TaPt$_3$SSe$_7$ (P3m1), neutral vacant Pt site (site 3 of 3), 36-atom cell, from the pure elements by PET-OMAD-S (machine-learned potential) (remark: doubtful: it includes the strain energy of another functional's geometry) → formation energy 3.26 eV
Al4Se3S (P3m1), neutral Se vacancy (site 3 of 3), 32-atom cell, from the pure elements by PBE+D3(BJ) → formation energy 3.24 eV
Mg$_2$GaAl$_3$O$_8$ (C2/m), neutral vacant Al site (4-fold site), 28-atom cell, from the pure elements by MACE-MPA-0 (machine-learned potential) → formation energy 12.01 eV
Y$_3$Pd$_4$ (R$\bar{3}$), neutral Y on the Pd site (site 2 of 3), 28-atom cell, Pd-rich by BLYP (remark: doubtful: it includes the strain energy of another functional's geometry) → formation energy 4.13 eV
ScNbSi$_2$ (Pmc2$_1$), neutral Si self-interstitial, 32-atom cell, from the pure elements by PBE → formation energy 3.72 eV
TaNbCo$_4$ (F$\bar{4}$3m), neutral vacant Ta site, 24-atom cell, from the pure elements by MACE-MPA-0 (machine-learned potential) → formation energy 2.60 eV
Zr$_3$GeO$_8$ (I$\bar{4}$2m), neutral Ge on the Zr site (8-fold site), 24-atom cell, from the pure elements by PBE → formation energy 8.20 eV
SbNiO$_3$ (R3), neutral vacant Sb site (site 1 of 2), 40-atom cell, from the pure elements by r²SCAN+rVV10 (remark: doubtful: it includes the strain energy of another functional's geometry) → formation energy 1.93 eV
MgZnSiGeO$_6$ (R3), neutral vacant Ge site, 40-atom cell, from the pure elements by revPBE → formation energy 8.89 eV
Hf2Se3Te (P3m1), neutral Se vacancy (site 2 of 3), 24-atom cell, from the pure elements by LDA (remark: doubtful: it includes the strain energy of another functional's geometry) → formation energy 4.20 eV
HfTa$_2$ZrSi$_4$ (Pmm2), neutral Ta on the Zr site, 32-atom cell, from the pure elements by r²SCAN → formation energy 0.27 eV
M'-type YTaO$_4$, neutral O self-interstitial, 24-atom cell, from the pure elements by SevenNet-l3i5 (machine-learned potential) → formation energy 1.89 eV
Ta$_2$NbWAl$_{12}$ (Pmmm), neutral vacant Al site (site 6 of 6), 32-atom cell, from the pure elements by PBE (remark: doubtful: it includes the strain energy of another functional's geometry) → formation energy 1.92 eV
SnSi$_7$ (P$\bar{4}$3m), neutral Si on the Sn site, 64-atom cell, Sn-rich by LDA (remark: doubtful: it includes the strain energy of another functional's geometry) → formation energy -0.53 eV
V2Mo8Ge3Si3 (C2), neutral Mo vacancy (9-fold site), 32-atom cell, from the pure elements by PET-OMat-S (machine-learned potential) → formation energy 1.23 eV
SnGe$_3$O$_8$ (Cmmm), neutral vacant Ge site (site 1 of 2), 24-atom cell, from the pure elements by PBE → formation energy 10.58 eV
tungstenite (WS$_2$) (P6$_3$/mmc), neutral O in an interstitial position, under +2% of biaxial strain in the (0001) plane, 24-atom cell, W-rich by PBE+D3(BJ) → formation energy 0.05 eV
Na$_6$AsPSe$_8$ (P$\bar{4}$), neutral vacant Na site (site 3 of 4), 32-atom cell, from the pure elements by LDA (remark: doubtful: it includes the strain energy of another functional's geometry) → formation energy 2.65 eV
GaAl$_2$Sb$_3$ (P3m1), neutral vacant Sb site (next to 3 Al and 1 Ga), 24-atom cell, from the pure elements by PBE → formation energy 3.10 eV
GeSi5 (P3m1), neutral Si vacancy (site 4 of 10), 48-atom cell, Si-rich by revPBE (remark: doubtful: it includes the strain energy of another functional's geometry) → formation energy 2.75 eV
Ge$_{15}$Si (P3m1), neutral vacant Ge site (site 3 of 15), 48-atom cell, Si-rich by PET-OMat-S (machine-learned potential) → formation energy 2.44 eV
RbAgF3 (Pm-3m), neutral F vacancy, 35-atom cell, from the pure elements by LDA → formation energy 2.49 eV
4H-SnS$_2$ (P6$_3$mc), neutral vacant S site (site 1 of 2), 24-atom cell, S-rich by r²SCAN (remark: doubtful: it includes the strain energy of another functional's geometry) → formation energy 1.86 eV
InGaZnO4 (R3m), neutral O vacancy (next to 3 In and 1 Zn), 28-atom cell, from the pure elements by PBE (remark: doubtful: it includes the strain energy of another functional's geometry) → formation energy 3.73 eV